When an In atom (bonded to 5 O at 2.05 to 2.40 Å) in In₂O₃ in the amorphous state (defect-free, melt-quenched sample 2) is calculated with r2SCAN with semicore states (remark: such values missed their lab check, which had only other elements; a learned potential made the glass; the sign means little, as η is near 1), the ¹¹⁵In NMR quadrupolar coupling parameter C_Q is -230 MHz.
When Si on Ti's site in rock-salt TiN (space group Fm-3m) is calculated with r2SCAN meta-GGA (remark: not checked against measurements), the V_rel is -2.7 Å3, the strain derivative of the formation energy under tensile biaxial strain in the (001) plane is 79 meV/% and the formation energy change per unit tensile strain under [100] uniaxial stress is 33 meV/%.
We ran r2SCAN meta-GGA on an O atom (bonded to 2 Ga and 1 Zn at 1.87 to 1.96 Å) in a-InGaZnO (In:Ga:Zn = 1:2:1) (defect-free, melt-quenched sample 4) (remark: such values missed their lab check; a learned potential made the glass) and found that its ¹⁷O quadrupole coupling constant (C_Q) is 4.65 MHz and its ηQ is 0.11.
We ran r2SCAN+rVV10 on wurtzite GaN with Zn on 12.5% of the cation sites and Mo on 4.17% of the cation sites (stress-free, one quasi-random Ga40Zn6Mo2N48 cell, uniform polarization reversal through the layered hexagonal structure) (remark: this method missed its lab check; real films switch at far lower fields) and found that its Ec (intrinsic, max. path slope, forward) is 30.3 MV/cm and its ideal coercive field from the steepest point of the switching energy profile, backward is 31.1 MV/cm.
When an O atom (of a hydroxyl; neighbours Ga at 2.15 Å (which has 5 O), In at 2.16 Å (5 O); H at 0.967 Å; 0.97 Å from the defect) at interstitial H (charge +1; as a hydroxyl; nearest metals Ga at 2.6 Å, In at 2.6 Å, In at 2.6 Å, In at 3.0 Å and Zn at 3.2 Å) in a-InGaZnO (In:Ga:Zn = 3:1:1) is calculated with r2SCAN meta-GGA (remark: not checked against measurements; a learned potential made the glass; without the cell's charged background, about 0.2 eV higher per unit of positive charge; with the core hole its sign may differ), the initial-state O 1s binding energy relative to the average for oxygen in the defect-free film is 1.18 eV and the initial-state ΔBE(O 1s) vs. the same atom without the defect is 1.22 eV.
When the reaction SiH2Cl* + H* → SiH2* + HCl(g) (elimination from an adsorbed fragment; the group's Cl leaves with the other site's H) at two bonded surface atoms (Ge-SiH2Cl and Ge-H) on Si(110) surface with all other surface sites capped by H (surface cell area 1.25 nm²) is calculated with r2SCAN+rVV10 (remark: the path's product lies well above the lowest), the zero-point vibrational energy (ZPVE) correction to the reaction energy for forming the separated products is -0.08 eV.
We ran DFT (PBEsol) on a native silicon interstitial in Ti₅Si₃ (space group No. 193) (remark: not checked against measurements) and found that its effective defect formation energy in the stoichiometric compound at 300 °C is 1.45 eV.
We ran rev-vdW-DF2 on MeNH2 adsorbed on bare Cu(111) (not dissociated, surface concentration 1.14E14 cm-2) and found that its length of the shortest adsorbate-to-surface N-Cu bond is 2.11 Å.